Calculated properties

freestanding (001)-oriented Hf0.5Zr0.5O2 thin film 6 cation layers thick, cut from the ferroelectric orthorhombic Pca2_1 phase, polar along c, Hf and Zr alternating plane by plane, 1×2 supercell, 2 OH⁻ added to the positive end and 2 H⁺ added to the negative end of the polarization, 2 Ga replacing Hf and 1 missing O per 53 Å² cell, dopants placed in the outermost cation layer at the positive end | LDA on r2SCAN+rVV10 geometries (remark: the same calculation in r2SCAN+rVV10 missed its lab check; the doped film is only metastable with the dopants in the middle; includes a lasting rearrangement of the host with the dopants in the middle; includes a rearrangement of a face with the dopants in the middle) | Ga segregation energy relative to the film center, negative when favorable -0.565 eV per Ga